With r2SCAN, we obtain for Hf1 N4 Ti2 Zr1 in Pmm2 a ΔE$_{f}$ of -1.80 eV/atom. With PET-OMat-S+D3(BJ) (machine-learned potential), we obtain for Br2 Cd1 Cl2 Na2 in I4/mmm a ΔE$_{f}$ of -1.50 eV/atom. With r2SCAN+rVV10, we obtain for Ge1 Sc1 Se3 in Cmc2$_{1}$ a ΔE$_{f}$ of -1.04 eV/atom. Calculations on Ag1 As1 Cl6 Cs1 in C2 with r2SCAN yield a ΔE$_{f}$ of -1.02 eV/atom. With PBEsol, we obtain for Cu1 Ga5 Te8 in P$\bar{4}$2m a ΔE$_{f}$ of -0.26 eV/atom. In the lab, Mg2SiO4 (Pnma) shows a formation enthalpy of -2174 kJ/mol (298 K). With SevenNet-0+D3(BJ) (machine-learned potential), we obtain for magnesium orthosilicate (Mg$_{2}$SiO$_{4}$) in Cmc2$_{1}$ a ΔE$_{f}$ of -2.78 eV/atom. With PET-OMAD-S (machine-learned potential), we obtain for In2AlGaN3As in Pm a ΔE$_{f}$ of -0.24 eV/atom. When Al1 Au2 (phase not stated) is measured, the formation enthalpy is -25 kcal/mol, or -0.361 eV/atom (298 K). Calculations on Al1 Au2 in Cmc2$_{1}$ with r2SCAN-L (remark: doubtful: it includes the strain energy of another functional's geometry) yield a ΔE$_{f}$ of -0.25 eV/atom. Calculations on YPt3B in P4mm with HSE06 yield a ΔE$_{f}$ of -1.08 eV/atom. Calculations on Mg4 N2 Se1 in Cmcm with r2SCAN+rVV10 (remark: doubtful: it includes the strain energy of another functional's geometry) yield a ΔE$_{f}$ of -0.97 eV/atom. With RPA@r2SCAN, we obtain for Bi2O2S in P-3m1 a ΔE$_{f}$ of -1.05 eV/atom. Calculations on F3 O3 Rb3 Te1 in R3 with SevenNet-l3i5 (machine-learned potential) yield a ΔE$_{f}$ of -1.99 eV/atom. Calculations on O6 P2 Ra1 in P$\bar{3}$1m with LDA (remark: doubtful: it includes the strain energy of another functional's geometry) yield a ΔE$_{f}$ of -2.70 eV/atom. With PET-MAD-S 1.6 (machine-learned potential), we obtain for Pb2Cd2SSe3 in Pm a ΔE$_{f}$ of -0.68 eV/atom. Calculations on Ag1 Au1 Mg1 Zr1 in F$\bar{4}$3m with LDA yield a ΔE$_{f}$ of -0.45 eV/atom. With vdW-DF2, we obtain for C2 Co1 N2 S1 Se1 in Cm (remark: doubtful) a ΔE$_{f}$ of 0.05 eV/atom. In the lab, TaB2 (AlB2 type, P6/mmm) shows a formation enthalpy of -52 kcal/mol (298 K). Calculations on TaB2 in R-3m with PBEsol yield a ΔE$_{f}$ of -0.34 eV/atom. With TM, we obtain for ordered PbGe$_{0.5}$Sn$_{0.5}$ in R$\bar{3}$m a ΔE$_{f}$ of 0.31 eV/atom. Calculations on Ge4 Pb1 S2 Se3 in R3m with HSE06 yield a ΔE$_{f}$ of -0.23 eV/atom. Calculations on Ga2STe2 in Cc with LDA (remark: doubtful: it includes the strain energy of another functional's geometry) yield a ΔE$_{f}$ of -0.39 eV/atom. With r2SCAN, we obtain for Br5 Sb1 Sr4 in C2/m a ΔE$_{f}$ of -2.23 eV/atom. As measured, CuInTe2 (I-42d) has a formation enthalpy of -107.1 kJ/mol. With rev-vdW-DF2, we obtain for CuInTe2 in I-42d (remark: doubtful: it includes the strain energy of another functional's geometry) a ΔE$_{f}$ of -0.20 eV/atom. Calculations on Rb4AuICl2 in P2/m with r2SCAN+SOC yield a ΔE$_{f}$ of -1.61 eV/atom. With BEEF-vdW, we obtain for Al1 Hf1 Ir1 Sr1 in F$\bar{4}$3m a ΔE$_{f}$ of -0.14 eV/atom.